Crystal; Case; Functional; Remark; Quadrupole coupling C_Q of ²H [MHz]; Field-gradient asymmetry η
a-InGaZnO4 at a low density of 5.53 g/cm³; "H atom (neighbours Zn at 1.76 Å (which has 3 O), In at 1.82 Å (4 O); nearest O at 2.58 and 2.67 Å) at an O vacancy holding one H (charge +1; as H on metal; the missing O was bonded to 3 In and 1 Zn; nearest metals In at 1.8 Å, In at 2.5 Å, In at 2.8 Å, In at 2.9 Å and Zn at 3.0 Å)"; LAK on r²SCAN geometries; "such values missed their lab check, which had only other elements; a learned potential made the glass"; 0.068; 0.26